Calculated properties

| Formula | Symmetry | System | Theory | Remark | Migration barrier for diffusion along [001] (without zero-point energy) [eV] | Migration barrier for diffusion along [001] (with zero-point energy from r2SCAN) [eV] |
|---|---|---|---|---|---|---|
| Os (osmium) | P6_3/mmc | migration of the H interstitial | r2SCAN+rVV10 on rescaled r2SCAN geometries | the same calculation in r2SCAN missed its lab check on activation energies | 0.44 | 0.51 |